Simulation summary

[HSE06] w-aluminum nitride, Li-S pair (Li_Al–S_N), charge 0, spin 1/2, about Cs symmetry, nucleus: Al with 4 N at 1.87 to 1.90 Å, 1.9 Å from the atom with the most spin, mean of 2 alike (remark: the isotropic part lacks core polarization): a_iso(²⁷Al) = -27.2 MHz, axial part b of the aluminum-27 hyperfine interaction (A∥ = A_iso + 2b) = 1.20 MHz
[DD-PBE0 on HSE06 geometries] alpha-alumina [R-3c, No. 167], Ta replacing Al (Ta_Al), charge 0, spin 1, about C3 symmetry, nucleus: Al with 6 O at 1.84 to 2.00 Å, 3.5 Å from the atom with the most spin, mean of 3 alike (remark: the isotropic part lacks core polarization): a_iso(²⁷Al) = 9.08 MHz, axial part b of the aluminum-27 hyperfine interaction (A∥ = A_iso + 2b) = 0.78 MHz